First-principles data

O at an interstitial site in amorphous Ga-Zn oxide (Ga:Zn = 2:1 at. ratio), site hosting a peroxo group at defect charge 0, one O neighboring Ga at 1.90 Å and Zn at 2.15 and 2.31 Å, its partner Zn at 2.01 and 2.04 Å, Fermi level at the bottom of the conduction band, with respect to 1/2 O2 by HISS (remark: a learned potential made the glass; not checked against measurements, and a related check on crystals missed; one site in one model) => charged-state formation energy (q = 0) 0.96 eV, charged-state formation energy (q = -2) -2.94 eV
gaseous V(OiPr)3⁻, quartet, anion of: triisopropoxovanadium by ωB97X-D3(BJ) => zero-point vibrational energy (ZPVE) 7.950 eV
SiO2-covered Si(110), interstitial H (charge -1; 0.1 Å into the Si from the interface; nearest its centre are H at 0.0 Å, Si at 1.5 Å and O at 2.3 Å) in a stack by PBEsol on HSE06 geometries (remark: atoms' shifts narrowly missed their lab check; one small model of the interface) => defect-induced initial-state Si 2p binding-energy shift for one atom 3.1 Å from the defect center (higher-valued of 2 site types at that distance) -0.26 eV, defect-induced O 1s core-level binding-energy shift without final-state effects, for an individual atom 3.3 Å from the defect centre -0.24 eV, defect-induced chemical shift of the silicon 2p binding energy (initial state, one atom, lower-valued of 2 environments at 3.4 Å from the defect centre) -0.62 eV, defect-induced initial-state Si 2p binding-energy shift for one atom 3.4 Å from the defect center (higher-valued of 2 site types at that distance) -0.23 eV, defect-induced chemical shift of the oxygen 1s binding energy (initial state, one atom, lower-valued of 2 environments at 3.4 Å from the defect centre) -0.34 eV, defect-induced initial-state O 1s binding-energy shift for one atom 3.4 Å from the defect center (higher-valued of 2 site types at that distance) -0.25 eV
reaction TiCpCl3(g) + 9/2 [AlH(CH3)2]2(g) → TiAl(s) + AlCp(g) + 6 Al(CH3)3(g) + AlCl3(g) + 9/2 H2(g) by rev-vdW-DF2 (remark: this method missed its lab check, putting depositions too far uphill) => reaction energy from total electronic energies 4.65 eV, reaction Gibbs energy at 200 °C with all gaseous species at partial pressures of 1 bar -0.51 eV, reaction Gibbs energy at 300 °C with all gaseous species at partial pressures of 1 bar -1.49 eV, reaction Gibbs energy at 400 °C with all gaseous species at partial pressures of 1 bar -2.47 eV
N on O's site in amorphous In-Ga-Zn oxide (In:Ga:Zn = 1:4:1), at an O site originally bonded to Ga at 1.81 Å, Ga at 1.93 Å, Ga at 1.94 Å, Fermi level at the conduction band minimum, against ½N2 and ½O2 by HSE06 (remark: a learned potential made the glass; not checked against measurements, and a related check on crystals missed; one site in one model; includes a lasting rearrangement of the glass) => charged-state formation energy (q = -1) 2.95 eV
CH2CCC(ads) → CH2C(ads) + C2(ads) on mixed-terminated (Ni/Si) NiSi(111) by harmonic transition-state theory on RPBE//rev-vdW-DF2 (remark: the surface itself rearranges; the barrier may be far too high, as the path may not begin at the reactant's lowest pose) => log10 k_fwd (s⁻¹) at 200 °C -4.2, log10 k_fwd (s⁻¹) at 300 °C -1.0, log10 k_fwd (s⁻¹) at 400 °C 1.3, log10 of the reverse rate constant in s⁻¹ at 300 °C, per site at unit coverages 2.4
gas-phase reaction WF6 + SiH(OSiH3)3 → WHF5 + SiF(OSiH3)3, second reactant: a molecular model of a hydride; surface modeled: silica by ωB97X-D3(BJ) => ΔSr(T = 298 K, P = 1 bar) 38.4 J/(mol K), zero-point energy correction to the reaction enthalpy -1.5 kJ/mol
InGaZnO4 (amorphous, quench rate = 270 K/ps), O atom (bonded to 1 In and 2 Ga; 3.02 Å from the defect) at interstitial H (charge -1; as H on metal; nearest metals Ga at 1.6 Å, Zn at 2.5 Å, Zn at 2.8 Å, Ga at 3.1 Å and Ga at 3.2 Å) by LAK on r²SCAN geometries (remark: such values missed their lab check; a learned potential made the glass; usually not the lowest form at this charge) => NQCC C_Q for ¹⁷O 4.41 MHz
magnesium-doped HfO2, monoclinic P21/c polymorph, 3.12% cation-site substitution, 1.56% of O sites vacant as compensation, in-plane lattice fixed to the polar phase's (001) plane at -2% biaxial strain, most stable orientation of this phase, one Hf31MgO63 special quasirandom structure by r²SCAN+rVV10 (remark: not checked against measurements) => computed VBM–CBM gap (counting any defect levels) 4.44 eV
reaction Ru(PhEt)(chd)* → Ru(cyclo[CH2CHCHCHCHCH])(PhEt)* + H* on Ru(0001), PhEt: ethylbenzene, chd: 1,3-cyclohexadiene by optB88-vdW//rev-vdW-DF2 (remark: this method puts whole depositions too far uphill) => reaction energy with each species adsorbed separately -1.96 eV
bare Cu(111) surface, reaction EtI → I* + C2H5* (EtI = iodoethane), cell footprint 0.88 nm² by rev-vdW-DF2//r²SCAN+rVV10 (remark: not checked against measurements) => reaction energy from the separated reactants to the adsorbed products -1.29 eV
reaction Ni(CH3NC(CH3)NCH2)(Me-amd)* → Ni(Me-amd)* + CH3NC(CH3)NCH2* on Al/Ni-terminated NiAl(110), Me-amd: N,N'-dimethylacetamidinate by harmonic transition-state theory on optB88-vdW//rev-vdW-DF2 (remark: the same calculation in rev-vdW-DF2 missed its lab check on barriers) => log10 k_fwd (s⁻¹) at 200 °C 10.7, log10 k_fwd (s⁻¹) at 300 °C 11.2, log10 k_fwd (s⁻¹) at 400 °C 11.6, log10 of the reverse rate constant in s⁻¹ at 300 °C, per site at unit coverages 8.5
AlH(CH3)2 adsorbed on Al-terminated Al3Ti(110) by RPBE//rev-vdW-DF2 (remark: the same calculation in rev-vdW-DF2 missed its lab check; some starts fell apart, so it may be short-lived) => ΔE_ads (negative for stable adsorption) -0.81 eV, formation energy (reference species: Al(s), CH4(g), H2(g)) 1.01 eV
oxygen vacancy in amorphous In–Zn–O (In:Zn = 5:1), sample average, EF set to the CBM, μ = ½E(O2) by r²SCAN (remark: a learned potential made the glass; not checked against measurements) => E_f + Em (lowest formation energy, long-range migration barrier), q = +2 2.15 eV
3C-carborundum, N interstitial, 1 × 10²⁰ cm⁻³ neutral defects, each with 1 unpaired spin by r²SCAN + T-matrix and Boltzmann transport (remark: this method missed its lab check; leaves out scattering by the defect's spin or reorientation; may not be converged in the phonon mesh) => phonon thermal conductivity degradation (T = 300 K) 51 %, extra thermal resistivity at T = 300 K 2.1 m K/kW
zinc-blende GaP (space group F-43m), interstitial F by r²SCAN => Bader charge on F for defect charge state q = +1 -0.83 e, Bader charge on F for defect charge state q = -1 -0.84 e